First-principles data

When silicon ditelluride (SiTe2) (space group I-42d) is calculated with HSE06 hybrid DFT, the volume per atom is 34.6 Å³/atom. We ran HSEsol on CaLu2O4 (space group Fd-3m) and found that its theoretical VBM–CBM gap is 5.39 eV.